Computed values

We ran HSE06 on PbGeSi (space group P3̄m1, trigonal) and found that its formation energy from the elements is 0.20 eV per atom. We ran PBEsol on Cu₂HgGeTe₄ (space group Ama2, orthorhombic) and found that its formation energy from the elements is -0.04 eV per atom. When Eu₂Pd₂Ag (space group C2/c, monoclinic) is calculated with r2SCAN, the formation energy from the elements is -0.63 eV per atom. When TiPt₂Al₅ (space group P2/m, monoclinic) is calculated with HSE06, the formation energy from the elements is -0.62 eV per atom. When Zn₃STe₂ (space group C222, orthorhombic) is calculated with MACE-MPA-0 (machine-learned potential), the formation energy from the elements is -0.39 eV per atom. When Co₂Ga₂Se₅ (space group P3̄m1, trigonal) is calculated with LDA (remark: doubtful), the formation energy from the elements is -0.34 eV per atom. When Ca₃Y (space group P4/mmm, tetragonal) is calculated with TPSS (remark: doubtful: it includes the strain energy of another functional's geometry), the formation energy from the elements is 0.10 eV per atom. When HZnOF (space group Pmn21) is calculated with r2SCAN, the formation energy from the elements is -1.82 eV per atom. We ran PBEsol on Nb₂W₃Sn (space group Cmmm, orthorhombic) and found that its formation energy from the elements is 0.15 eV per atom. We ran PBEsol on Cd₄Sn₂S₃Te₃ (space group P3m1, trigonal) and found that its formation energy from the elements is -0.35 eV per atom. We ran r2SCAN on cubic KCdF₃ (space group Pm3̄m, cubic) and found that its formation energy from the elements is -2.68 eV per atom. When AgAu₂InSb₂ (space group P4̄m2, tetragonal) is calculated with HSE06 (remark: doubtful: it includes the strain energy of another functional's geometry), the formation energy from the elements is -0.07 eV per atom.